Computed values

Nb2Co3Ni3 (Pmmm)
functional: r²SCAN
elastic constant (C44): 149 GPa
elastic constant (C55): 147 GPa
elastic constant (C66): 135 GPa

NaCuZr2F11 (P-1)
functional: r²SCAN
elastic constant (C24): 2.6 GPa
elastic constant (C25): -2.0 GPa
elastic constant (C26): 10.0 GPa
elastic constant (C34): 28.4 GPa
elastic constant (C35): -37.0 GPa
elastic constant (C36): -8.2 GPa

Nd2Fe2Si2C (C2/m)
functional: r²SCAN
elastic constant (C11): 203 GPa
elastic constant (C12): 33.7 GPa
elastic constant (C13): 29.7 GPa
elastic constant (C22): 220 GPa
elastic constant (C23): 72.2 GPa
elastic constant (C33): 162 GPa

Y2Co3Al9 (Cmcm)
functional: r²SCAN
elastic constant (C44): 90.8 GPa
elastic constant (C55): 93.8 GPa
elastic constant (C66): 76.0 GPa

BaAgF6 (P-1)
functional: r²SCAN
elastic constant (C45): 3.6 GPa
elastic constant (C46): 3.6 GPa
elastic constant (C56): 7.8 GPa

defect chalcopyrite magnesium gallium selenide
functional: r2SCAN+rVV10
elastic constant (C11): 57.8 GPa
elastic constant (C12): 25.6 GPa
elastic constant (C13): 35.1 GPa
elastic constant (C33): 58.2 GPa
elastic constant (C44): 33.6 GPa
elastic constant (C66): 26.8 GPa

Ca4FeNi2C5 (C2/m)
functional: r²SCAN
elastic constant (C46): 1.9 GPa

NiCr2Se4 (C2/m)
functional: r²SCAN
elastic constant (C11): 116 GPa
elastic constant (C12): 32.6 GPa
elastic constant (C13): 37.9 GPa
elastic constant (C22): 143 GPa
elastic constant (C23): 50.6 GPa
elastic constant (C33): 129 GPa

CuSe6F2 (P-1)
functional: r2SCAN+rVV10
elastic constant (C44): 16.5 GPa
elastic constant (C55): 9.5 GPa
elastic constant (C66): 7.7 GPa
elastic constant (C14): -1.0 GPa
elastic constant (C15): 2.5 GPa
elastic constant (C16): -1.0 GPa

Ba4SrIn5Sn (P-6m2)
functional: r²SCAN
elastic constant (C11): 52.1 GPa
elastic constant (C12): 19.0 GPa
elastic constant (C13): 17.6 GPa
elastic constant (C33): 65.5 GPa
elastic constant (C44): 14.9 GPa

K2OsNCl5 (Pnma)
functional: r²SCAN
elastic constant (C44): 11.2 GPa
elastic constant (C55): 6.5 GPa
elastic constant (C66): 10.3 GPa

W2O5 (P2/m)
functional: r2SCAN+U
elastic constant (C11): 317 GPa
elastic constant (C12): 36.3 GPa
elastic constant (C13): 187 GPa
elastic constant (C22): 778 GPa
elastic constant (C23): 45.4 GPa
elastic constant (C33): 339 GPa